Calculated properties

With transition-state theory on r2SCAN+rVV10, we obtain for the reaction O-H* + RuO4 → O-RuO3(OH)* at a full inhibitor layer of octylphosphonic acid (bound by OctPO3H2 + OH* → PC8H18O3* + H2O; 4.1 per nm²), less one molecule per cell, on amorphous SiO₂ surface with an OH density of 4.1 nm⁻² (lateral cell area 1.45 nm², under 10 Pa of gas) (remark: not checked against measurements; an unconfirmed saddle; one patch of a glass that a learned potential made; the product can fall back, so it assumes a further step that takes 1 s; the reference layer relaxed to a lower form; the slab has a lower form; with estimated vibrations) a log10 of the net rate per site in s⁻¹, ignoring competing reactions (150 °C) of -19.8, a log10 of the net rate per site in s⁻¹, ignoring competing reactions (250 °C) of -18.4 and a log10 of the net rate per site in s⁻¹, ignoring competing reactions (350 °C) of -17.4.
With transition-state theory on optB88-vdW//r2SCAN+rVV10, we obtain for the reaction O-H* + Hf(NEtMe)4 → O-Hf(NEtMe)3* + HNEtMe (Hf(NEtMe)4 = tetrakis(ethylmethylamido)hafnium) at a full inhibitor layer of butylphosphonic acid (bound by BuPO3H2 + OH* → PC4H10O3* + H2O; 3.3 per nm²), less one molecule per cell, on amorphous HfO₂ surface with an OH density of 6.7 nm⁻² (lateral cell area 1.19 nm², under 10 Pa of gas) (remark: not checked against measurements; one patch of a glass that a learned potential made; with estimated vibrations) a log10 of the net rate per site in s⁻¹, ignoring competing reactions (150 °C) of 2.6, a log10 of the net rate per site in s⁻¹, ignoring competing reactions (250 °C) of 3.4 and a log10 of the net rate per site in s⁻¹, ignoring competing reactions (350 °C) of 2.1.